We ran r²SCAN+rVV10 on an As-for-Se substitution (As_Se) in Cs3TaSe4 [Pnma] and found that its acceptor emission bandwidth at RT is 0.35 eV and its HR factor of the defect is 18.3.